According to collision-limit rate theory on PBE0-D3(BJ)//ωB97X-D3(BJ), the gas-phase protolysis RhCl(CO)2 + HN(CH3)2 → Rh(N(CH3)2)(CO)2 + HCl (remark: the same calculation in ωB97M-V missed its lab check on rates; no saddle was found, and the real rate may be far lower; the pair may be trapped as a complex) has a base-10 logarithm of an upper limit to the limiting high-pressure rate constant k∞ in cm³ molecule⁻¹ s⁻¹ at 100 °C of -19.9, a base-10 logarithm of an upper limit to the limiting high-pressure rate constant k∞ in cm³ molecule⁻¹ s⁻¹ at 200 °C of -18.0, a base-10 logarithm of an upper limit to the limiting high-pressure rate constant k∞ in cm³ molecule⁻¹ s⁻¹ at 300 °C of -16.7 and a base-10 logarithm of an upper limit to the limiting high-pressure rate constant k∞ in cm³ molecule⁻¹ s⁻¹ at 400 °C of -15.8.

At the r2SCAN + Boltzmann transport level, bcc Mo(110) roughened by 0.5 monolayer of its own atoms on random lattice sites (ensemble average over 2 supercells, each 112 Å² in surface area) (remark: this method missed its lab check) shows a fraction of drift momentum lost in surface scattering, 1 - p (0 if specular) of 0.770, a thickness-normalized surface resistivity contribution, Δρ·t per surface, thick film, current-direction average of 8.12 μΩ cm nm, a (ρ − ρ_bulk)·d per surface of a thick film, current parallel to [001] of 9.73 μΩ cm nm and a (ρ − ρ_bulk)·d per surface of a thick film, current parallel to [1-10] of 6.50 μΩ cm nm.

At the HSE06 level, the nitrogen–germanium complex (N_Si–Ge_Si) in diamond cubic silicon (space group #227) (charge 0, spin 1/2, about C3v symmetry, nucleus: Si with 4 Si at 2.35 to 2.36 Å, 7.6 Å from the atom with the most spin, mean of 3 alike) (remark: sensitive to the k-mesh; the isotropic part lacks core polarization) shows a ²⁹Si principal hyperfine coupling constant (smallest in magnitude) of -5.80 MHz, an intermediate-magnitude principal value of the ²⁹Si hyperfine tensor of -6.16 MHz and a largest-magnitude principal value of the ²⁹Si hyperfine tensor of -8.17 MHz.

According to r2SCAN, the bcc W grain boundary (Σ13, symmetric tilt, plane (510), rotation axis [001]) has a r_void,max (void center to nearest nucleus) of 2.35 Å.

According to r2SCAN with semicore states, a Zn atom (bonded to 4 O at 1.94 to 2.09 Å) in amorphous indium gallium zinc oxide with an atomic ratio of In:Ga:Zn = 1:3:6 (quenched, defect-free, sample ID 2) (remark: such values missed their lab check; a learned potential made the glass) has a ⁶⁷Zn quadrupolar coupling constant C_Q of 40.0 MHz.

According to r2SCAN+rVV10, a surface Cu atom (bonded to 9 Cu, and to Cl and Sn of the adsorbate; level with the adsorbate-free surface's top heavy atom) beside reacted SnCl4 (split into Cl2Sn (on Cu) and 2 × Cl (on Cu)) on adsorbate-free Cu (111) facet (adsorbed at an areal density of 1.14/nm²) (remark: other products may be lower) has a d_min(Cu–Cu) of 2.47 Å, a longest Cu–Cu bond length of 2.55 Å, a d(Cu–Cl_ads) of 2.47 Å and a d(Cu–Sn_ads) of 2.75 Å.

According to transition-state theory on RPBE//r2SCAN+rVV10, the ligand transfer F* + SiCl3(CH3) → Cl* + SiFCl2(CH3), which hands Cl to a top Al atom (originally bonded to 3 O and 3 F) on fluorinated α-Al2O3(0001), with 15.3 F per nm² (1.37 nm² cell) (remark: r2SCAN+rVV10 missed its lab check on barriers; a higher saddle may lie on the way; a surface atom is also pulled from its site) has a log10(rate/s⁻¹) per free site, from the gas at 1 Torr and 150 °C of -30.2, a log10(rate/s⁻¹) per free site, from the gas at 1 Torr and 250 °C of -24.1 and a log10(rate/s⁻¹) per free site, from the gas at 1 Torr and 350 °C of -20.0.

According to ωB97X-D3(BJ), gaseous AsH2(NHMe) (name: (methylamino)arsine) has a minimum As–H distance between central atom and ligand of 1.520 Å, a longest center-to-ligand As–H distance of 1.534 Å, a r(As-N) of 1.840 Å, a θ(H–As–H) of 91 deg, a smallest H–As–N bond angle of 95 deg and a widest angle at arsenic between As–H and As–N bonds of 100 deg.

At the HSE06 level, a vacancy of Ge in diamond-cubic Ge (space group Fd-3m) (at the measured lattice, charge -3, spin 1/2, about C1 symmetry, nucleus: Ge with 4 Ge at 2.46 to 2.52 Å, 5.63 Å from the atom with the most spin) (remark: probably depends on the cell's size; sensitive to the k-mesh; the isotropic part lacks core polarization) shows a germanium-73 hyperfine tensor eigenvalue closest to zero of -6.02 MHz, a ⁷³Ge principal hyperfine coupling constant of intermediate magnitude of -6.09 MHz and a principal component of A(⁷³Ge) with the largest absolute value of -9.01 MHz.

According to r2SCAN+rVV10, SiH4 on Ir(111) with one fcc-hollow O per four surface Ir atoms in a (2×2) arrangement (undissociated, 0.98 molecules/nm²) (remark: at best metastable, as a reacted form is lower in r2SCAN+rVV10) has an E_def,surf of 0.00 eV, a deformation energy of the adsorbate of 0.00 eV, an interaction energy (E_int) of the distorted fragments, adsorbate and surface of -0.31 eV, a dispersion component of the adsorption energy from the nonlocal correlation functional of -0.20 eV, a zero-point energy change upon adsorption (ΔZPE) of 0.02 eV and a highest normal-mode wavenumber of the adsorbate in the harmonic approximation of 2228 cm^-1.

At the r2SCAN level, Al_In + H near the interface of amorphous HfO2 on amorphous In3GaZn2O8 (3.3 angstroms inside the In3GaZn2O8 (amorphous) from interface 1) (remark: one site in one model; one charge is only metastable; the glass itself may hold the carrier; includes a wider rearrangement of the stack; its depth differs with its charge; the same calculation in HSE06 missed its lab check) shows a +3/+1 CTL referenced to the VBM of amorphous In3GaZn2O8 of -0.34 eV.

At the r2SCAN-D4/SMD//B3LYP-D4 level, HF2⁻-mediated Si–Ge bond scission in the SiGe model cluster SiH2(OH)-Ge(SiH3)3 in water (3 additional explicit water molecules, 1 M etchant, associative mechanism) (remark: this method missed its lab check; no saddle was found, so a constrained structure stands in for it) shows a Gibbs free energy of the first transition state (Si-F bond formation) relative to the separated reactants at 25 °C of 64.9 kJ mol⁻¹.

At the ωB97M-V/SMD//B3LYP-D4 level, the aqueous cleavage of the Si-O bond of Si(OH)2F-OSi(OH)3 (a cluster model of SiO2) by HF2⁻ with NH4⁺ (3 further explicit waters, etchant at 1 mol/L, its parts already together, associative path) (remark: this method missed its lab check; in ωB97M-V/SMD it lies below a neighboring minimum, so is no barrier from that side) shows a ΔG‡ of TS2 (2 H transfers) measured from the separated reactants at 25 °C of 39.0 kJ mol⁻¹.

According to transition-state theory on HSE06-D3(BJ)//r2SCAN+rVV10, the reaction O-H* + Ru(tmm)(CO)3 → O-Ru(CO)3(tmm·H)* (Ru(tmm)(CO)3 = tricarbonyl(trimethylenemethane)ruthenium) at a full inhibitor layer of acetic acid (bound by AcOH + OH* → C2H3O2* + H2O; 5.7 per nm²), less one molecule per cell, on wz-CoO(0001) with 5.7 bridging OH nm⁻², as a model of the native oxide on cobalt (1.40 nm² periodic slab, gas held at 10 Pa) (remark: not checked against measurements; a higher saddle may lie on the way; an unconfirmed saddle; with estimated vibrations) has an Ea(from adsorbed state, 250 °C) in the Arrhenius rate law of 1.82 eV, a log10 of the forward rate constant from the adsorbed state (s⁻¹) at 250 °C of -5.1 and a log10 of the reactive sticking probability at 250 °C of -17.2.

At the RPBE//r2SCAN+rVV10 level, the reaction NH3(g) → NH2* + H* (dissociative adsorption) at two neighbouring top atoms (bare Si and bare Si) on otherwise H-covered 4H-SiC(0001) (0.98 nm² cell) (remark: r2SCAN+rVV10 missed its lab check on barriers; a spin crossing wasn't calculated) shows an Ea from the adsorbed state of 0.10 eV and a ΔE‡_rev of 1.87 eV.

According to transition-state theory on HSE06-D3(BJ)//r2SCAN+rVV10, (cyclopentadienyl)tris(dimethylamido)zirconium adsorbed on amorphous SiO2 surface with an OH density of 4.1 nm⁻² (1.45 nm² periodic slab, gas held at 10 Pa) (remark: not checked against measurements; one patch of a glass that a learned potential made; the slab has a lower form) has a log10 θ_mol,eq (fractional, non-reactive) at 250 °C of -4.7.

According to r2SCAN+rVV10//rev-vdW-DF2, H adlayer on MnP-structured RhSi(011), Si-terminated, indexed in the b < a < c axis setting (1.58 nm² surface supercell) (remark: not checked against measurements; lies above a mixture of thinner and denser layers in rev-vdW-DF2) has a ΔEf per adsorbate at 2.5 nm^-2 vs. H2(g), mean of -0.36 eV and a ΔEf per adsorbate at 5.1 nm^-2 vs. H2(g), mean of -0.37 eV.

At the LAK + Boltzmann transport with a constant mean free path level, YNiAl (space group #189) (structure optimized with r2SCAN) (remark: the same calculation in r2SCAN missed its lab check; so anisotropic that a polycrystal's value can lie far from the mean) shows an effective carrier density derived from the magnitude of the averaged Hall coefficient at 295 K of 16.7 ×10²² cm⁻³ and a μH/λ at 295 K (mean free path λ in nm) of 0.304 cm2/V·s.

At the r2SCAN with semicore states level, an In atom (bonded to 5 O at 2.06 to 2.31 Å) in amorphous In-Zn oxide (In:Zn = 5:1) (defect-free, quenched sample 2) (remark: such values missed their lab check, which had only other elements; a learned potential made the glass) shows a ¹¹⁵In nuclear quadrupole coupling constant (C_Q) of 232 MHz.

At the r2SCAN level, an O atom (bonded to 4 Zn; 2.47 Å from the defect) at interstitial H (charge -1; as H on metal; nearest metals In at 1.8 Å, Zn at 2.3 Å, Zn at 2.7 Å, Zn at 2.9 Å and Zn at 3.0 Å) in amorphous In-Zn oxide (In:Zn = 1:1) (remark: not checked against measurements; a learned potential made the glass; usually not the lowest form at this charge; includes a lasting rearrangement of the glass; without the cell's charged background, about 0.2 eV higher per unit of positive charge; with the core hole its sign may differ) shows an initial-state ΔBE(O 1s) vs. the O mean in the defect-free film of -0.15 eV and a ΔEB(O 1s, initial state) with respect to the same site in the defect-free cell of -0.16 eV.

At the B2GP-PLYP-D3(BJ)//ωB97X-D3(BJ) level, the gas-phase dissociative electron attachment e⁻ + InMe2Ph → InMePh + CH3⁻ (remark: not checked against measurements) shows a thermochemical onset at 0 K of 2.72 eV.

At the ωB97M-V/SMD//B3LYP-D4 with no outer waters level, ligand exchange between [Hf(OH)6]²⁻ and HF in water (yielding [HfF(OH)5]²⁻ + H2O) (remark: not checked against measurements, and ωB97M-V/SMD's mean absolute error on binding constants is 8.1 log units) shows a base-10 logarithm of the equilibrium constant at 25 °C of 13.9 and a ΔrG° at 25 °C of -79.6 kJ mol⁻¹.

According to ωB97M-V//ωB97X-D3(BJ), gaseous Ta(NtBu)(NMe2) (name: (tert-butylimido)(dimethylamido)tantalum) has a singlet–triplet electronic energy gap (ET − ES) of 0.54 eV.

According to RPBE on rescaled rev-vdW-DF2 geometries, B in place of one Pt atom 1.0 Å below the Si-terminated PtSi(011) surface (axes b < a < c) (remark: the same calculation in rev-vdW-DF2 missed its lab check on pure metals; a host atom moved far off its site) has a B-on-Pt defect formation energy E_f (chemical potentials: gas-phase BH3 − 3/2 H2 for B, elemental solid for Pt) of 1.55 eV and an energy of segregation from the corresponding site 4.0 Å deep to this site (negative if favorable) of -0.11 eV.